DFT results

## O vacancy with added NH near the a-HfO<sub>2</sub>/a-SiO<sub>2</sub> interface, 1.2 Å into the a-HfO<sub>2</sub> from interface 1
HISS results
remark: one site in one model; a nearby site is lower; a lower state of another sort isn't counted; a lower structure may be missing; the passivant doesn't stay bonded at the defect; includes a wider rearrangement of the stack; an unsure charge correction; its depth differs with its charge; not checked against measurements
NH binding energy referenced to the free radical (E<sub>F</sub> at the valence band edge E<sub>V</sub> of amorphous HfO<sub>2</sub>, positive if favorable): 12.92 eV